DFT results

PBEsol gives CaGeN2 (space group R-3m) (remark: doubtful: the cell is unstable against strain in DFT) a C11 of 89.08 GPa, a C12 of 33.24 GPa, a C13 of 46.36 GPa, a C33 of 218.3 GPa and a C44 of -8.63 GPa.